DFT results

TiBr on the Si-terminated (111) surface of C54-phase TiSi2 by r2SCAN+rVV10//rev-vdW-DF2 (remark: the same calculation in rev-vdW-DF2 missed its lab check) -> formation energy w.r.t. Ti(s) + HBr(g) + H2(g) -2.60 eV
InGaZnO4 in P2/m, Al on Ga's site next to a vacancy of In, Ga and Zn ordered in rows, charge -3, on the In site with 6 O at 2.15 to 2.21 Å, atom: O with 1 Al at 1.78 Å and 2 In at 2.12 Å, 1.8 Å from the defect by PBEsol ΔSCF on r2SCAN geometries (remark: such values missed their lab check) -> O 1s binding energy shift with respect to the corresponding site in the pristine bulk -1.63 eV, O 1s BE shift referenced to the mean over O sites in the pristine host -1.75 eV
wurtzite AlN in P63mc, interstitial C atom, net charge +2 e by HSE06 hybrid DFT (remark: from a small supercell, whose images affect the defect strongly; rough, as a distortion around the defect is nearly unstable) -> spring constant for stretching between carbon and the closest nitrogen atom 111.1 eV/Å², spring constant for stretching between carbon and the closest aluminum atom 14.9 eV/Å², C–Al stretching force constant for the 2nd to 3rd nearest Al atoms 2.7 eV/Å²
amorphous In-Ga-Zn oxide (In:Ga:Zn = 3:1:2), O atom (bonded to 1 In, 1 Ga and 2 Zn at 1.97 to 2.24 Å), defect-free, quenched sample 5 by r2SCAN with semicore states (remark: such values missed their lab check; a learned potential made the glass) -> ¹⁷O quadrupole coupling C_Q (eQV_zz/h) 2.87 MHz